Simulation summary

At the PBEsol on r²SCAN+rVV10 geometries level, oxygen-deficient Mg-doped rutile TiO2 (1 Ti-site Mg and 1 O vacancy in 8 f.u.) (lowest-energy configuration found, (001) film under 0% biaxial strain, space group Cm, ideal rutile axes with a ≤ b) (remark: this method missed its lab check) shows an optical permittivity along a of 6.05, an optical permittivity along b of 6.05 and an optical permittivity along c of 6.85.